At the r2SCAN+rVV10 level, LiAgBa2Br6 (P21/c) shows an electron effective mass m* of 0.43 mₑ.
At the HSE level, Nb3 Se6 Y1 (P6$_3$/mcm, No. 193) shows a calculated direct gap E$_g$^dir of 1.31 eV and a calculated band gap including spin-orbit coupling of 0.73 eV.
According to r²SCAN, Be1 S5 Sr2 U1 (Cmc2$_1$, No. 36) has a separation of the two highest valence bands in the VBM spin channel of 0.00 eV.
According to r²SCAN, Cu1 Lu1 Pb1 Se3 (Cmcm, No. 63) has a conduction-band effective mass along a of 0.41 mₑ, an electron effective mass along [010] of 0.49 mₑ and a m$_e$* along c of 0.71 mₑ.
At the r²SCAN level, Ag1 La3 Pt1 (P$\bar{1}$, No. 2) shows a N(E$_F$) with SOC of 0.88 per eV per atom.
At the r2SCAN+U+rVV10 level, Br4 Mn1 (C2/c, No. 15) shows a Mn–Br nearest-neighbor distance of 2.40 Å.
At the r²SCAN level, 237Np Mössbauer spectroscopy of Ac1 H2 Np1 O6 (P$\bar{1}$, No. 2) shows a Np IS vs. NpAl$_2$ of -81 mm/s, a Mössbauer quadrupole coupling of neptunium of -127.69 mm/s, a V$_{zz}$ at the Np nucleus of -65.3 ×10²¹ V/m² and an asymmetry parameter η of the Np EFG tensor of 0.73.
According to r²SCAN, Cu1 Ge1 Se7 Y3 (P6$_3$, No. 173) has a bulk modulus B$_0$ of 55 GPa.
At the r2SCAN+rVV10 level, Bi1 O8 P1 Pb4 (P$\bar{1}$, No. 2) shows a dE_g/dP of -33.4 meV/GPa, a calculated change in band gap per unit volumetric strain of 1.68 eV, a calculated volume deformation potential of the minimum direct band gap of 1.83 eV and a bulk modulus (K) of 50.2 GPa.
At the r²SCAN level, Ba1 O6 Po1 Ru1 (P312, No. 149) shows a total magnetic moment per atom of 0.00 μB/atom.
According to r²SCAN, MgZnSeS (P3m1) has a dE_g/dP of 52.4 meV/GPa, a calculated change in band gap per unit volumetric strain of -3.17 eV, a calculated volume deformation potential of the minimum direct band gap of -3.17 eV and a bulk modulus (K) of 60.4 GPa.
According to r²SCAN, O9 Se2 V2 (P2$_1$/c, No. 14) has a V–O nearest-neighbor distance of 1.56 Å and a Se–O nearest-neighbor distance of 1.68 Å.
At the r2SCAN+rVV10 level, Cu1 Sn1 Te3 Tl1 (P2$_1$/m, No. 11) shows a minimum Cu–Cu interatomic distance of 2.54 Å, a Cu–Te nearest-neighbor distance of 2.58 Å, a Sn–Te nearest-neighbor distance of 2.94 Å and a Tl–Te nearest-neighbor distance of 3.40 Å.
According to HSE, Mn1 O6 Sr2 Ti1 (Pm$\bar{3}$m, No. 221) has a size of the largest magnetic moment inside any manganese atomic sphere of 2.59 μ_B.
According to r2SCAN+U, ScW4O12 (C2/m) (remark: metallic, and in good metals electrons carry most of the heat) has a ratio of bulk modulus to shear modulus of 1.60, a longitudinal sound velocity of 6.12 km/s, a transverse wave speed c$_T$ of 3.58 km/s, a Debye sound velocity v$_D$ of 3.97 km/s, a θ$_D$ of 510 K and a κ$_L$,min of 1.4 W/(m·K).
According to r²SCAN, Al2 Ca1 Ga4 (Cmcm, No. 63) has a 3d-projected local density of states at the Fermi level per eV per calcium atom of 0.50, a 4s-projected local density of states at the Fermi level per eV per gallium atom of 0.045, a 4p-projected local density of states at the Fermi level per eV per gallium atom of 0.20 and a 3p-projected local density of states at the Fermi level per eV per aluminum atom of 0.22.
According to r²SCAN, Ca3 Mg4 Sr2 (P$\bar{3}$m1, No. 164) has a density of electronic states at ε$_F$ of 0.91 per eV per atom.
According to r²SCAN, Chevrel-phase DyMo$_6$Se$_8$ has an interband imaginary permittivity ε″ at 0.5 eV of 8.4, an interband imaginary permittivity ε″ at 0.75 eV of 4.0, an interband imaginary permittivity ε″ at 1 eV of 2.4, an interband imaginary permittivity ε″ at 1.25 eV of 3.0, an interband imaginary permittivity ε″ at 1.5 eV of 5.2 and an interband imaginary permittivity ε″ at 2 eV of 12.
According to r²SCAN, Sr8GaAl2 (C2/m) has a bulk modulus B$_0$ of 20 GPa.
At the r²SCAN level, C1 Co2 Ga2 Ni4 (P4/mmm, No. 123) shows a logarithmic derivative of the magnetic moment with respect to volume of 7.52 and a bulk modulus (K) of 203 GPa.
At the r²SCAN level, ordered Ba$_{0.375}$Sr$_{0.25}$Ca$_{0.375}$ (Immm, No. 71) shows a plasma energy ħω_p of 1.50 eV, a √⟨v_F²⟩ of 3.01 ×10⁵ m/s, a λ × ρ$_0$ of 71.5 ×10⁻¹⁶ Ω m², a lowest free-carrier plasma energy of 1.29 eV, a plasma frequency along the direction where it is highest of 1.76 eV and a ρ × λ (best axis) of 55.2 ×10⁻¹⁶ Ω m².
According to r²SCAN, Au1 Ga12 Sc4 (Im$\bar{3}$m, No. 229) has a modulus of rigidity of 44.8 GPa, a Young's modulus E of 115 GPa, a Poisson ratio of 0.29, a theoretical density of 6.84 g/cm3, a bulk modulus (K) of 90.4 GPa and a universal anisotropy index A^U of 0.00.
According to r²SCAN, Al2 Au5 Y1 (Immm, No. 71) has an average volume of yttrium atoms by Bader partitioning of 16.1 Å^3, an average volume of gold atoms by Bader partitioning of 24.5 Å^3 and an average volume of aluminum atoms by Bader partitioning of 7.2 Å^3.
At the r²SCAN level, As1 Pd1 Sr1 (P6$_3$/mmc, No. 194) shows a 4d-projected local density of states at the Fermi level per eV per strontium atom of 0.30, a 4d-projected local density of states at the Fermi level per eV per palladium atom of 0.59, a 4s-projected local density of states at the Fermi level per eV per arsenic atom of 0.021 and a 4p-projected local density of states at the Fermi level per eV per arsenic atom of 0.85.